With rev-vdW-DF2, we obtain for SiH2(NMe2)2 adsorbed on bare Co(0001) (coverage 1.19 per nm², reacted: split into SiC4H13N2 (on Co) and H (on Co), 1 Si-H bond opened) (remark: the same calculation in r2SCAN+rVV10 missed its lab check; other products may be lower) a reactive adsorption energy E_ads vs. gas-phase adsorbate (more negative = stronger binding) of -2.68 eV.
Calculations on the decomposition of surface-bound C₂H₆ to 2 surface-bound CH₃ fragments on aluminum/scandium-terminated Al₃Sc(111) with optB88-vdW//rev-vdW-DF2 (remark: the same calculation in rev-vdW-DF2 missed its lab check) yield an activation barrier relative to the adsorbed reactant of 2.60 eV and a transition-state level on the energy profile, with the gas-phase reactant as zero of 2.26 eV.
Calculations on Heusler ScCu2In (Fm-3m) (r2SCAN structure) with PBEsol + Boltzmann transport with a constant relaxation time (remark: the same calculation in r2SCAN missed its lab check on Hall coefficients for a constant mean free path; the mean Hall coefficient's sign depends on the scattering that is assumed) yield a low-field ordinary Hall constant at 295 K (positive if hole-like) of -0.188 ×10⁻¹⁰ m³/C.
Calculations on an interstitial zinc atom in 2H-molybdenum ditelluride with r2SCAN+rVV10 with HSE06 band edges (remark: a lower state may be missing) yield an E_ZPL (electron capture, initial charge +2) of 0.70 eV, a relaxation energy for electron capture in charge state +2 of 0.03 eV and a PL FWHM (300 K, electron capture, initial charge +2) of 0.09 eV.
Calculations on wz-AlN:Mg,Hf with 8.33% Mg and 8.33% Hf as percentages of all cation sites ((0001) film, -3% epitaxial strain, one Al₄₀Mg₄Hf₄N₄₈ SQS supercell, single-domain state) with r2SCAN+rVV10 (remark: not checked against measurements) yield an elastic stiffness C11 of 404 GPa, an elastic stiffness C12 of 180 GPa, an elastic stiffness C13 of 122 GPa, an elastic stiffness C33 of 387 GPa and an elastic stiffness C44 of 92 GPa.
With HSE, we obtain for an aluminum-on-nitrogen antisite defect in wurtzite aluminum nitride (charge 0, spin 1, about C3v symmetry, nucleus: Al with 4 N at 1.87 to 1.90 Å, 4.88 Å from the atom with the most spin, mean of 6 alike) (remark: the isotropic part lacks core polarization) an isotropic hyperfine parameter a for ²⁷Al of 6.92 MHz and an axial part b of the aluminum-27 hyperfine interaction (A∥ = A_iso + 2b) of 0.80 MHz.
Calculations on near-interface oxygen vacancy in a-SiO₂/a-InGaZnO₄, structural model 2 (within a-SiO₂, 4.4 Å beyond interface 1, first shell of 2 Si) with TASK (remark: one site in one model; a nearby site is lower; a lower state of another sort isn't counted; not converged with the cell's size; the same calculation in HSE06 missed its lab check) yield a U_eff = E(q+1) + E(q−1) − 2E(q) at q = +1 of -0.69 eV.
With LC-ωPBE-D3(BJ)/SMD//B3LYP-D4, we obtain for the aqueous cleavage of the Si-N bond of SiCl(OH)2-NHSiH3 (a cluster model of nitride with leftover Cl) by OH⁻ (associative attack at 1 molar etchant, with 3 more water molecules included explicitly) (remark: this method missed its lab check) a free energy of the pre-reaction complex with respect to the isolated reactants at 25 °C of -15.4 kJ/mol, an activation free energy ΔG‡ from the isolated reactants to TS1 at 25 °C (H transfer with formation of the Si-O bond) of 43.0 kJ/mol, a Gibbs energy of the addition intermediate at 25 °C measured from the isolated reactants of -20.3 kJ/mol, a free energy at 25 °C of the transition state TS2 for Si–N cleavage with 2-fold H transfer relative to the reactants at infinite separation of 47.9 kJ/mol and a G_rel of the product complex (25 °C, reference: infinitely separated reactants) of -42.6 kJ/mol.
Calculations on a free-standing (011̄2)-cut membrane of corundum-structured Al₂O₃ (R3̄c) comprising 6 cationic layers (4.8 x 4.8 x 13.0 Å reference cell for hkl, uncovered surfaces) with one-shot HSE06 on r2SCAN+rVV10 orbitals and geometries (remark: not checked against measurements; the k-mesh can miss a band edge) yield a VBM depth below the mean vacuum level of the two faces of 7.45 eV, an electron affinity E_vac − EC (avg. of both sides) of 1.67 eV and a calculated bandgap energy (counting any surface states) of 5.77 eV.
Calculations on a W atom (bonded to 13 W at 2.68 to 3.38 Å; 1.6 Å into the electrode from the electrode's outer plane that the polarization points away from) in a stack of orthorhombic Hf0.5Zr0.5O2 between W(001) electrodes with 6.0 more O per nm² with r²SCAN (remark: one small model of the interface; the stack has a lower, rebuilt form) yield a q_Bader(W) in the ground state of -0.01 e.
With DD-r2SCAN, we obtain for Tc on Si's site in 4H-SiC (P63mc) (in its lowest form at each charge) (remark: not checked against measurements) a P_min (q = 0), lowest principal value of the elastic dipole tensor Pij (P > 0 for expansion) of 6.6 eV, a P2 (q = 0), elastic dipole tensor eigenvalue with P1 ≤ P2 ≤ P3 (positive for expansion) of 9.1 eV and an elastic dipole tensor, max. principal value (q = 0, > 0 for expansion) of 11.7 eV.
With r2SCAN+rVV10, we obtain for wurtzite Ga0.75Sc0.25N with O on 12.5% of the anion sites and compensating vacancies on 4.17% of the cation sites (stress-free, one quasi-random Ga34Sc12N42O6 cell, lowest unconstrained path found for polarization reversal in 48 formula units) (remark: not checked against measurements) a polarization reversal barrier of 82.5 meV per formula unit.